amorphous InGaZnO4 with a low mass density of 4.75 g cm⁻³, In atom (neighbours O at 2.09, 2.11, 2.14, 2.14 and 2.29 Å; nearest metal Ga at 3.08 Å; 3.02 Å from the defect) at an O vacancy (charge +1; the missing O was bonded to 1 Ga and 2 Zn; nearest metals Ga at 1.8 Å, Zn at 2.6 Å, Zn at 2.8 Å, In at 3.0 Å and Ga at 3.7 Å) by LAK on r²SCAN geometries (remark: a learned potential made the glass; this form is never the stable one in HSE06) → s-projected atomic spin population (PAW sphere) -0.001 electrons, p-orbital spin population in the atom's PAW sphere -0.003 electrons, d spin density integrated over the atom's PAW sphere 0.001 electrons